Calculated properties

crystal	case	method	remark	intensity-weighted centroid of the harmonic frequencies [cm^-1]
Q³ α-cristobalite SiO2(101) surface (4.9 SiOH nm⁻²)	band of the O-H stretch of weakly hydrogen-bonded OH bonded to Si (the lower in wavenumber of 2 such; 2 modes per cell) at the reacting site before the step O-H* + HfCp2Me2 → O-Hf(C5H5)2Me* + CH4, slab model with a cell area of 1.6 nm²	DFT (PBEsol)	such values missed their lab check in r2SCAN+rVV10	3492